Calculations on the gas-phase reaction TaCl5 + SiH4 → TaHCl4 + SiH3Cl with PBE0-D3(BJ) (remark: not checked against measurements) yield a reaction enthalpy at 298 K of 35.8 kJ/mol and a ΔS of reaction at T = 298 K and p = 1 bar of 29 J/(mol K). Calculations on the gas-phase reaction Zr(NMe2)4 + H2O → Zr(NMe2)3(OH) + HNMe2 with r2SCAN-D4//PBE0-D3(BJ) (remark: not checked against measurements) yield a reaction enthalpy at 298 K of -61.2 kJ/mol. With r2SCAN+rVV10//PBE0-D3(BJ), we obtain for the gas-phase reaction Al(Me-amd)(CH3)2 → Al(Me-amd)(CH3) + CH3 (Me-amd: N,N'-dimethylacetamidinate) (remark: not checked against measurements) a reaction enthalpy at 298 K of 328.3 kJ/mol. With PBE0-D3(BJ), we obtain for the gas-phase reaction Ca(dmap)2 + H2O → Ca(OH)(dmap) + Hdmap (dmap: 1-dimethylamino-2-propoxo) (remark: not checked against measurements) a reaction enthalpy at 298 K of 50.1 kJ/mol and a ΔS of reaction at T = 298 K and p = 1 bar of 44 J/(mol K). With r2SCAN-D4//PBE0-D3(BJ), we obtain for the gas-phase reaction CH3C(CH3)NCCH → CH3C(CH2)NCCH + H a reaction enthalpy at 298 K of 332.5 kJ/mol. With ωB97M-V//PBE0-D3(BJ), we obtain for the gas-phase reaction WCl6 + NH3 → WCl5(NH2) + HCl (remark: not checked against measurements) a reaction enthalpy at 298 K of -5.6 kJ/mol, a reaction Gibbs energy, Δ_rG, at T = 298 K and p = 1 bar of -10 kJ/mol, a reaction Gibbs energy, Δ_rG, at T = 500 K and p = 1 bar of -13 kJ/mol and a reaction Gibbs energy, Δ_rG, at T = 700 K and p = 1 bar of -17 kJ/mol. Calculations on the gas-phase abstraction Ni(acac)2 + CH3 → Ni(CH3C(O)CHC(CH2)O)(acac) + CH4 (acac: acetylacetonate) with PBE0-D3(BJ)//ωB97X-D3(BJ) (remark: the same calculation in ωB97M-V missed its lab check on transition metals' reaction enthalpies; a ground state's spin is unsure) yield an enthalpy of reaction at 298 K of -48.2 kJ/mol. With rev-vdW-DF2//PBE0-D3(BJ), we obtain for the gas-phase reaction Al(CH3CH2CH2CH2)(CH3)2 → Al(CH3) + CH3CH2CH2CH2CH3 (remark: not checked against measurements) a reaction enthalpy at 298 K of 128.3 kJ/mol. With CCSD(T)//ωB97X-D3(BJ), we obtain for the gas-phase proton-transfer reaction AlCl3 + CH3OH → Al(CH3O)Cl2 + HCl an enthalpy of reaction at 298 K of 13.0 kJ/mol. With rev-vdW-DF2//PBE0-D3(BJ), we obtain for the gas-phase reaction cyclo[C(CH3)(SiH3)CHCHCHCH] → MeCp + SiH3 a reaction enthalpy at 298 K of 259.4 kJ/mol. Calculations on the gas-phase reaction TaEt5 + H2S → TaEt4(SH) + C2H6 with ωB97M(2)//PBE0-D3(BJ) (remark: not checked against measurements) yield a reaction enthalpy at 298 K of -136.0 kJ/mol. Calculations on the gas-phase reaction Co(acac)2 → Co(acac) + acac (acac: acetylacetonate) with RPBE//PBE0-D3(BJ) (remark: not checked against measurements) yield a reaction enthalpy at 298 K of 352.8 kJ/mol. Calculations on the gas-phase reaction IrO2 → Ir + O2 with RPBE//PBE0-D3(BJ) (remark: not checked against measurements; spin-orbit coupling is treated only roughly) yield a reaction enthalpy at 298 K of 483.5 kJ/mol. With PBE0-D3(BJ), we obtain for the gas-phase reaction CHCF → CHC + F (remark: not checked against measurements) a reaction enthalpy at 298 K of 550.2 kJ/mol and a molar reaction entropy at 298 K, 1 bar of 140 J/(mol K). Calculations on the gas-phase reaction SeH(OEt) → SeH2 + MeCHO with ωB97M(2)//PBE0-D3(BJ) (remark: not checked against measurements) yield a reaction enthalpy at 298 K of -39.9 kJ/mol. Calculations on the gas-phase ligand exchange Ru(C2H5)Cp(CO)2 + Si2H6 → RuHCp(CO)2 + CH3CH2SiH2SiH3 with PW6B95-D3(BJ)//ωB97X-D3(BJ) (remark: not checked against measurements) yield an enthalpy of reaction at 298 K of -59.5 kJ/mol. Calculations on the gas-phase reaction In(NEt2)3 + H2S → In(NEt2)2(SH) + HNEt2 with ωB97M(2)//PBE0-D3(BJ) (remark: not checked against measurements) yield a reaction enthalpy at 298 K of -84.3 kJ/mol. Calculations on the gas-phase reaction Pt(CH3)2(cod) → Pt(cyclo[CH2CH2CHCHCH2CHCHCH])(CH3) + CH4 (cod: 1,5-cyclooctadiene) with rev-vdW-DF2//PBE0-D3(BJ) (remark: not checked against measurements) yield a reaction enthalpy at 298 K of 94.9 kJ/mol. Calculations on the bimolecular gas-phase exchange ReCl5 + AlH3 → ReHCl4 + AlH2Cl with PW6B95-D3(BJ)//ωB97X-D3(BJ) (remark: not checked against measurements; strong spin-orbit coupling is left out) yield an enthalpy of reaction at 298 K of -98.3 kJ/mol. With PBE0-D3(BJ), we obtain for the gas-phase reaction GeCl3(NEtMe) → GeHCl3 + MeN=CHMe (remark: not checked against measurements) a reaction enthalpy at 298 K of 104.5 kJ/mol and a ΔS of reaction at T = 298 K and p = 1 bar of 166 J/(mol K). With optB88-vdW//PBE0-D3(BJ), we obtain for the gas-phase reaction Ni(EtCp)2 → Ni(cyclo[C(CH2)CHCHCHCH])(EtCp) + CH3 (remark: not checked against measurements) a reaction enthalpy at 298 K of 235.4 kJ/mol. Calculations on the gas-phase reaction ZnHCl → Zn + HCl with ωB97M-V//PBE0-D3(BJ) (remark: not checked against measurements) yield a reaction enthalpy at 298 K of 116.7 kJ/mol, a reaction Gibbs energy, Δ_rG, at T = 298 K and p = 1 bar of 86 kJ/mol, a reaction Gibbs energy, Δ_rG, at T = 500 K and p = 1 bar of 65 kJ/mol and a reaction Gibbs energy, Δ_rG, at T = 700 K and p = 1 bar of 44 kJ/mol. Calculations on the gas-phase abstraction BCl3 + H → BCl2 + HCl with ωB97M-V//ωB97X-D3(BJ) yield an enthalpy of reaction at 298 K of 73.7 kJ/mol, a free enthalpy of reaction Δ_rG at 100 °C and 1 bar of 54.0 kJ/mol, a free enthalpy of reaction Δ_rG at 200 °C and 1 bar of 49.0 kJ/mol, a free enthalpy of reaction Δ_rG at 300 °C and 1 bar of 44.3 kJ/mol and a free enthalpy of reaction Δ_rG at 400 °C and 1 bar of 39.8 kJ/mol. Calculations on the gas-phase reaction RhCl3 + H2 → RhHCl2 + HCl with CCSD(T)//PBE0-D3(BJ) (remark: not checked against measurements; a ground state's spin is unsure; a large T1 diagnostic; the program warned about an electronic state) yield a reaction enthalpy at 298 K of 3.7 kJ/mol. With r2SCAN-D4//ωB97X-D3(BJ), we obtain for the gas-phase addition of BH3 to WOCl4 to form WH(BH2O)Cl4 (remark: not checked against measurements; a species has a lower, rearranged form) an enthalpy of reaction at 298 K of -31.0 kJ/mol. With PBE0-D3(BJ), we obtain for the gas-phase reaction Pt(MeCp)Me3 + HF → Pt(MeCp)Me2F + CH4 (remark: not checked against measurements) a reaction enthalpy at 298 K of 7.1 kJ/mol and a ΔS of reaction at T = 298 K and p = 1 bar of -4 J/(mol K). Calculations on the gas-phase oxidative addition Co(CO)3 + SiH2Cl2 → Co(SiH2Cl)Cl(CO)3 with ωB97M-V//ωB97X-D3(BJ) (remark: this method missed its lab check on transition metals' reaction enthalpies) yield an enthalpy of reaction at 298 K of -37.7 kJ/mol, a free enthalpy of reaction Δ_rG at 100 °C and 1 bar of 23.4 kJ/mol, a free enthalpy of reaction Δ_rG at 200 °C and 1 bar of 40.3 kJ/mol, a free enthalpy of reaction Δ_rG at 300 °C and 1 bar of 57.1 kJ/mol and a free enthalpy of reaction Δ_rG at 400 °C and 1 bar of 73.8 kJ/mol. Calculations on the gas-phase reaction MoO2(acac)2 + NH3 → MoO2(NH2)(acac) + Hacac (acac: acetylacetonato) with CCSD(T)//PBE0-D3(BJ) (remark: not checked against measurements) yield a reaction enthalpy at 298 K of 75.5 kJ/mol. With ωB97M-V//ωB97X-D3(BJ), we obtain for the gas-phase ligand exchange VCl4 + Al(CH3)3 → V(CH3)Cl3 + Al(CH3)2Cl (remark: not checked against measurements) an enthalpy of reaction at 298 K of -57.8 kJ/mol, a free enthalpy of reaction Δ_rG at 100 °C and 1 bar of -64.2 kJ/mol, a free enthalpy of reaction Δ_rG at 200 °C and 1 bar of -66.4 kJ/mol, a free enthalpy of reaction Δ_rG at 300 °C and 1 bar of -68.7 kJ/mol and a free enthalpy of reaction Δ_rG at 400 °C and 1 bar of -71.1 kJ/mol. Calculations on the abstraction MoCl4(g) + CH3(g) → MoCl3(g) + CH3Cl(g) with ωB97M-V//ωB97X-D3(BJ) (remark: this method missed its lab check on transition metals' reaction enthalpies) yield an enthalpy of reaction at 298 K of -34.2 kJ/mol, a free enthalpy of reaction Δ_rG at 100 °C and 1 bar of -38.6 kJ/mol, a free enthalpy of reaction Δ_rG at 200 °C and 1 bar of -39.5 kJ/mol, a free enthalpy of reaction Δ_rG at 300 °C and 1 bar of -40.2 kJ/mol and a free enthalpy of reaction Δ_rG at 400 °C and 1 bar of -40.7 kJ/mol. Calculations on the gas-phase oxidative addition Ir(EtCp) + SiH2Cl2 → IrH(SiHCl2)(EtCp) with PW6B95-D3(BJ)//ωB97X-D3(BJ) (remark: the same calculation in ωB97M-V missed its lab check on transition metals' reaction enthalpies; strong spin-orbit coupling is left out) yield an enthalpy of reaction at 298 K of -359.2 kJ/mol. With r2SCAN-D4//PBE0-D3(BJ), we obtain for the gas-phase reaction CH3CH(CH3)OH → CH3CHCH2 + H2O (remark: not checked against measurements) a reaction enthalpy at 298 K of 61.2 kJ/mol.